Simulation summary

Formula	Symmetry	Theory	Near-Fermi-level density of states (DOS, window half-width ≈ 0.4 eV) [states/eV per atom]
Ti12Al2SnPb	No. 156	optB88-vdW	1.155